Compound, Space group, Theory, Remark, Debye characteristic temperature from elastic data [K]
In2AlScO6, "R3, rhombohedral", GGA-PBEsol, -, 567.3
Sn2SiGeO8, P1, MACE-MPA-0 (machine-learned potential), -, 266.1
GaAl3As4, "Pm-3m, cubic", GFN1-xTB (tight binding), -, 306.1
Ge4TeSe3, "R3m, rhombohedral", optB88-vdW, -, 231.2
Si5C3, "P-43m, cubic", DFT-LDA, doubtful, 894.3
CdZnO2, "P4/mmm, tetragonal", GGA-PBE, -, 379.8
Pb2Cs2I5Br, "I4/mmm, tetragonal", PET-OMAD-S+D3(BJ) (machine-learned potential), -, 114.6
In3PAsSb, "Imm2, orthorhombic", SevenNet-0 (machine-learned potential), -, 181.1
AgCs3Cl4, "Pm-3m, cubic", GGA-PBEsol, -, 141.0
Na2BrCl, P4/mmm, GGA-PBEsol, -, 253.6
Al2GaF9, P-3m1, GGA-PBEsol, -, 662.5
Ni3Co5Ge5Si3, "Pm, monoclinic", SevenNet-0 (machine-learned potential), -, 351.6
TiHfSrBaO6, "F-43m, cubic", GGA-PBE, -, 534.6
InScY2N4, "R-3m, rhombohedral", GGA-PBEsol, -, 584.8
SnWTe2Se2, "P-1, triclinic", PET-OMAD-S (machine-learned potential), -, 159.2
Al3ScN4, "Pm-3m, cubic", MACE-MPA-0 (machine-learned potential), -, 956.4
Nb4Zr3HfN8, "P-6m2, hexagonal", PET-MAD-S 1.6 (machine-learned potential), -, 663.7
Na8MgIn3Pb4, P-6m2, PET-OMAD-S (machine-learned potential), -, 141.9
CdCa4O5, "Immm, orthorhombic", MACE-MPA-0 (machine-learned potential), -, 544.9
TiSiN2O, "Cc, monoclinic", GGA-PBE, -, 556.8
WTiN, "P3m1, trigonal", GGA-PBEsol, -, 515.2
In3P2As, Imm2, GGA-PBE, -, 271.3
LiAgTa2O6, R32, MACE-MPA-0 (machine-learned potential), -, 460.9
Mg2Rb2Br3I3, "P-6m2, hexagonal", BLYP+D3, -, 155.5
Hf2SnSiO8, I-4m2, GGA-PBEsol, -, 447.8
Zn4SO3, P-43m, SevenNet-0 (machine-learned potential), -, 356.2
TiZrSrBaO6, "F-43m, cubic", MACE-MPA-0 (machine-learned potential), -, 514.8
In6SbAs4P, Cm, r2SCAN meta-GGA, -, 244.2
Nb2PbSrO6, "Fm-3m, cubic", r2SCAN meta-GGA, -, 414.4
Cd8Se3STe4, P3m1, PET-MAD-S 1.6 (machine-learned potential), -, 161.0
Al3In5AsPSb6, "Pm, monoclinic", GGA-PBEsol, doubtful, 231.7
LaSiGeTaO8, "I-4m2, tetragonal", MACE-MPA-0+D3(BJ) (machine-learned potential), -, 521.1